Calculated properties

Formula	System	Method	⟨ε^S⟩, static relative permittivity	Static dielectric constant along the long a axis at fixed strain	Constant-strain static dielectric constant, b-axis component	Polar-axis (c) static dielectric constant, strain-clamped
polar Pca2₁ phase of Hf0.75Zr0.25O2 with 3.12 cat.% Sr and compensating vacancies on 1.56% of O sites	0 GPa, Hf23Zr8SrO63 quasirandom supercell, single configuration	r2SCAN meta-GGA	22.7	20.2	24.0	24.0
La–Gd co-doped polar o-phase ZrO2 (Pca2_1) with La on 3.12% and Gd on 3.12% of cation sites, compensated by vacancies on 1.56% of O sites	0 GPa, Zr30LaGdO63 quasirandom supercell, single configuration	DFT-LDA	25.2	21.7	26.4	27.4